Simulation summary

YMgPd4 [F-43m, No. 216] by r2SCAN → unscreened Drude ħω_p 4.17 eV, lowest plasmon energy 8.55 eV, −ε1/ε2 at 633 nm 0.25, solar absorptance of an opaque sample 37 %, visible light transmittance of a 10 nm film 24 %, average interband ε₂ between 800 and 2500 nm 48
Ti5Ru [P63/mmc] by r2SCAN → volume-normalised absorption cross-section of a small spherical particle in water over 400–700 nm 13 μm²/μm³, volume-normalised absorption cross-section of a small spherical particle in water over 700–1350 nm 3.7 μm²/μm³
Y4CoCr3O12 [P-1, No. 2] by r2SCAN+U → second-order elastic constant C45 -0.9 GPa, second-order elastic constant C46 -2.1 GPa, second-order elastic constant C56 1.1 GPa
Y3HfRh4 [P4/mmm, No. 123] by r2SCAN → unscreened Drude ħω_p 4.40 eV, minimum unscreened plasma energy over polarizations 3.90 eV, lowest plasmon energy 11.39 eV, −ε1/ε2 at 633 nm 0.39, solar absorptance of an opaque sample 42 %, visible light transmittance of a 10 nm film 44 %
Ag2PdGeSe4 [I-4, No. 82] by r2SCAN+rVV10 (remark: elastically unstable) → crystallographic density Dx 6.05 g/cc
VFeCu [Cmcm, No. 63] by r2SCAN → ε′(633 nm) 1.3, imaginary dielectric function ε2(633 nm) 20
ordered GeTe0.75Se0.25 [R3m, No. 160] by r2SCAN+rVV10 → normalized first moment of the occupied Te 5p projected density of states about the VBM -3.27 eV, n(Se 4p) per atom summed over filled states 4.3, normalized first moment of the occupied Se 4p projected density of states about the VBM -3.72 eV
K2Os3O5Cl7 [C2/c, No. 15] by r2SCAN → cell volume per atom 20.6 Å^3/atom
Ba2ZnAl4Si3 [P-4m2] by r2SCAN → n(Ba 5p) per atom summed over filled states 5.9, EF-referenced center of mass of the occupied Ba 5p partial DOS -13.92 eV, n(Zn 3d) per atom summed over filled states 10, EF-referenced center of mass of the occupied Zn 3d partial DOS -7.65 eV, n(Al 3p) per atom summed over filled states 2.3, EF-referenced center of mass of the occupied Al 3p partial DOS -3.95 eV
LiTaO3 [P213] by r2SCAN → density-of-states mass of conduction electrons 7.1 m_0, effective DOS Nc (T = 300 K) 4.7e+20 per cm³, splitting between the lowest and second-lowest conduction bands 0.00 eV, hole effective mass mp* 3.5 m_0, valence-band density-of-states effective mass 14 m_0, effective density of states in the valence band at 300 K 1.3e+21 per cm³
Co2Fe3Cr(PO4)6 [R3, No. 146] by r2SCAN+U → effective mass of conduction electrons within the a–b plane 19 m_0, electron effective mass along c 8.8 m_0
Bi2MoO6 [I-42m, No. 121] by r2SCAN → n(O 2p) per atom summed over filled states 4.9, normalized first moment of the occupied O 2p projected density of states about the VBM -2.34 eV
Ni2ZnP2 [C2/m, No. 12] by r2SCAN → ωp 4.97 eV, r.m.s. Fermi speed 5.44 ×10⁵ m/s, product of resistivity and mean free path 11.5 ×10⁻¹⁶ Ω m², lowest Drude plasma frequency 4.13 eV, max. plasma freq. 5.39 eV, figure of merit ρλ along the optimal transport axis 9.56 ×10⁻¹⁶ Ω m²
AgCu2Se3 [Cc] by r2SCAN → density of states at the Fermi energy 0.82 per eV per atom
MgAg2Au2Ga [Pmc21] by r2SCAN → imaginary part of the interband dielectric function at 3 eV 6.0, imaginary part of the interband dielectric function at 5 eV 3.9
Sc3IrGa3Sn2 [P-62m, No. 189] by r2SCAN → mean Bader charge on scandium atoms 1.51 e, mean Bader charge on iridium atoms -1.80 e, mean Bader charge on gallium atoms 0.03 e, mean Bader charge on tin atoms -1.42 e
Cu2Se [C2/m] by r2SCAN+rVV10 → electric field gradient (EFG) Vzz at selenium nuclei -6.84 ×10²¹ V/m², quadrupole asymmetry parameter for selenium 0.99
Mg4Au5Sn [P4/mmm, No. 123] by r2SCAN → worst-axis ρ0λ 14.1 ×10⁻¹⁶ Ω m²
Pb2MgReO6 [Fm-3m, No. 225] by r2SCAN → ε′(633 nm) 6.5, imaginary dielectric function ε2(633 nm) 0.11
Hf3Ru3Ge2Si [P-62m, No. 189] by r2SCAN → reflectance (λ = 450 nm) 49 %, reflectance (λ = 550 nm) 51 %, reflectance (λ = 633 nm) 50 %, reflectance (λ = 650 nm) 49 %
NpCoC2 [Amm2, No. 38] by r2SCAN → average Bader volume per Np atom 18.2 Å^3, average Bader volume per Co atom 11.6 Å^3, average Bader volume per C atom 9.9 Å^3
Ba2BiRuO6 [P63/mmc, No. 194] by r2SCAN → effective mass of holes in the a–b plane 0.29 m_0, c-axis hole mass mh,c 3.8 m_0
ordered Sn0.5Ge0.5O2 [Cmmm, No. 65] by r2SCAN → second-order elastic constant C44 84.6 GPa, second-order elastic constant C55 163 GPa, second-order elastic constant C66 54.1 GPa
Fr3H2Cl [P-3m1] by r2SCAN+SOC → spin-orbit-induced spin splitting in the valence band 0.00 meV, VB spin-splitting coefficient α 0.00 eV Å, spin-splitting energy ΔE (CB) 0.00 meV, conduction-band spin-splitting constant α 0.00 eV Å